| Compound | Symmetry | System | Theory | Remark | Result |
|---|---|---|---|---|---|
| 4H-SiC | - | Ga at an interstitial site, in the lowest form on its migration path | HSE06 | a rival form or path lies close; not checked against measurements | Ω_rel for q = +3 with EF at the valence-band maximum 12.4 Å^3; charge-state +3 relaxation volume, Fermi level pinned to the conduction band edge 13.5 Å^3 |
| ferroelectric orthorhombic HfO2 | - | substitutional C impurity at the O site complexed with a substitutional Si impurity at the Hf site, in its lowest form at each charge | r2SCAN | not checked against measurements | Ω_rel for q = +2 with EF at the valence-band maximum -0.2 Å^3; charge-state +2 relaxation volume, Fermi level pinned to the conduction band edge 3.4 Å^3; change in formation energy per unit tensile biaxial strain in the (001) plane for charge state +2 with the Fermi level at the valence band maximum -141 meV/%; strain derivative of the defect formation energy under uniaxial tension along [100], charge state +2, Fermi level at the VBM -203 meV/% |
| wurtzite GaN | P63mc | interstitial Li, in the lowest form on its migration path | r2SCAN | not checked against measurements | Ω_rel for q = +1 with EF at the valence-band maximum 5.3 Å^3; charge-state +1 relaxation volume, Fermi level pinned to the conduction band edge 11.0 Å^3 |
| Si | - | Al on a lattice site complexed with Ni at an interstitial site, in its lowest form at each charge | HSE06 | - | Ω_rel for q = -1 with EF at the valence-band maximum 9.4 Å^3; charge-state -1 relaxation volume, Fermi level pinned to the conduction band edge 12.2 Å^3; lower bound over defect orientations of the formation energy change per unit tensile biaxial strain in the (001) plane, charge -1, Fermi level at VBM -76 meV/%; (dE_f/dε_∥)_max over orientations, (001) biaxial strain, tension positive, q = -1, EF = E_VBM -64 meV/%; dE_f/dε for uniaxial stress ∥ [110] (ε > 0 in tension, q = -1, EF = E_VBM, min. over orientations) -45 meV/%; maximum strain derivative of the defect formation energy over orientations, uniaxial tension along [110], charge state -1, Fermi level at the VBM -15 meV/% |
| alpha-Al2O3 | R-3c | Cr on Al's site, in its lowest form at each charge | HSE06 | not checked against measurements | Ω_rel for q = -1 with EF at the valence-band maximum 7.8 Å^3; charge-state -1 relaxation volume, Fermi level pinned to the conduction band edge -0.5 Å^3 |